Calculated properties

## Hg2STe [R3m], (11-20) surface, 8.8 Å film
r²SCAN results
mean distance to the nearest neighbour: 2.573 Å
distance between the film's outermost nuclei: 7.617 Å
shortest distance between two atoms: 2.484 Å

## Cu3Au-type Rh$_3$Hf, (111)-oriented surface, slab thickness = 6.8 Å
GGA-PBE results
mean distance to the nearest neighbour: 2.725 Å
distance between the film's outermost nuclei: 4.432 Å
shortest distance between two atoms: 2.709 Å

## MnNiTe2 [P-3m1], (10-10) surface, 3.5 Å film
GGA-PBE results
mean distance to the nearest neighbour: 2.678 Å
distance between the film's outermost nuclei: 2.225 Å
shortest distance between two atoms: 2.632 Å

## Cr$_2$Se$_2$Te [R3m], isolated sheet, 1-layer-thick film
rev-vdW-DF2 results
mean distance to the nearest neighbour: 2.579 Å
height between the outermost atoms: 6.106 Å
lattice constant a: 3.661 Å

## Sr₄CuCoN₄(100) slab [C2/m, No. 12], film thickness 18.6 Å
r²SCAN results
mean distance to the nearest neighbour: 2.092 Å
distance between the film's outermost nuclei: 16.35 Å
shortest distance between two atoms: 1.666 Å

## chalcopyrite CuGaSe2 [I-42d], (110) surface, 6.0 Å film
GGA-PBE results
mean distance to the nearest neighbour: 2.399 Å
distance between the film's outermost nuclei: 4.623 Å
shortest distance between two atoms: 2.369 Å

## InLi [Pm-3m], (110)-oriented surface, slab thickness = 14.2 Å
r²SCAN results
mean distance to the nearest neighbour: 2.968 Å
distance between the film's outermost nuclei: 13.14 Å
shortest distance between two atoms: 2.963 Å

## Rb$_3$Cs [Fm-3m], (110)-oriented surface, slab thickness = 8.0 Å
GGA-PBEsol results
mean distance to the nearest neighbour: 4.764 Å
distance between the film's outermost nuclei: 4.887 Å
shortest distance between two atoms: 4.703 Å

## CoB [Pnma], (100) surface, 10.2 Å film
GGA-PBEsol results
mean distance to the nearest neighbour: 1.929 Å
distance between the film's outermost nuclei: 9.090 Å
shortest distance between two atoms: 1.806 Å

## Zn$_2$Ag$_2$LaNa [Cm], (010)-oriented surface, slab thickness = 9.3 Å
GGA-PBEsol results
mean distance to the nearest neighbour: 2.744 Å
distance between the film's outermost nuclei: 7.058 Å
shortest distance between two atoms: 2.534 Å

## Bi$_2$Sb$_4$Te$_9$ [C2/m], isolated sheet, 1-layer-thick film
PBE+D3(BJ) results
mean distance to the nearest neighbour: 3.026 Å
height between the outermost atoms: 7.536 Å
lattice constant a: 4.270 Å
lattice constant b: 22.25 Å

## TiHfSi$_2$Te$_8$, isolated sheet
GGA-PBE results
mean distance to the nearest neighbour: 2.689 Å
height between the outermost atoms: 7.233 Å
lattice constant a: 3.939 Å
lattice constant b: 10.83 Å
mean distance from Si to its 4 nearest neighbours: 2.660 Å

## B1 LaSb, (110)-oriented surface, slab thickness = 6.8 Å
GGA-PBEsol results
mean distance to the nearest neighbour: 3.180 Å
distance between the film's outermost nuclei: 4.638 Å
shortest distance between two atoms: 3.131 Å

## Cu$_3$Ni$_2$ [C2/m], (001)-oriented surface, slab thickness = 8.0 Å
GGA-PBE results
mean distance to the nearest neighbour: 2.450 Å
distance between the film's outermost nuclei: 6.948 Å
shortest distance between two atoms: 2.411 Å

## TaLaBa$_2$O$_6$ [C2/m], (010)-oriented surface, slab thickness = 6.0 Å
GGA-PBEsol results
mean distance to the nearest neighbour: 2.127 Å
distance between the film's outermost nuclei: 4.824 Å
shortest distance between two atoms: 1.856 Å

## BiCuTeSe [Pmc2$_1$], (010)-oriented surface, slab thickness = 8.7 Å
GGA-PBE results
mean distance to the nearest neighbour: 2.535 Å
distance between the film's outermost nuclei: 7.474 Å
shortest distance between two atoms: 2.393 Å